DFT results

vdW-DF2 predicts that SrCa3Pd4Cu2Ge6 (Cm, monoclinic) (remark: doubtful: it includes the strain energy of another functional's geometry) has a ΔE_mix vs. Amm2 Ca2Pd2CuGe3 and Amm2 Sr2Pd2CuGe3 of 1.830 meV/atom.